Computed values

[a fit to the RPA's screening (on r²SCAN's bands)] Ga₂Ge₂O₇ (space group C2/c): inverse range of the screening = 1.39 Å⁻¹
[DFT-HSE06] Sr8BeMn3Ge8O4S24 (space group I-4): calculated band gap = 3.36 eV
[DFT-r2SCAN] Lu2MoO6 (space group C2/c), (110) surface: ionization potential = 7.90 eV
[DFT-PBEsol] Ba3Ti2O6 (space group I4/mmm), (001) surface: work function = 1.74 eV
[DFT-r2SCAN] AuTi5N4 (space group R-3m): elongation of the equilibrium shape = 1.02, flatness of the equilibrium shape = 1, share of the equilibrium shape on its main form of face = 86 %, mean surface energy of the equilibrium shape = 1.501 J/m², formation energy of a 5 nm particle = -1.497 eV per atom, sphericity of the equilibrium shape = 0.84
[r²SCAN+rVV10] aluminium orthophosphate(112) slab (space group I4̄) (remark: from the mean of two faces 1.9 eV apart; about 1.0 eV more on a face of like energy): semilocal electron affinity = 3.00 eV, semilocal ionisation energy = 9.52 eV
[DFT-HSE06] Ca3MoN4 (space group Pmn21): volume = 16.4 Å³ per atom
[DFT-r2SCAN] CrB-type YGe, dilute Zn impurity: heat of solution of Zn = 0.10 eV, heat of solution of Zn at saturation = 0.47 eV, change of volume by one atom of Zn = 2.3 Å³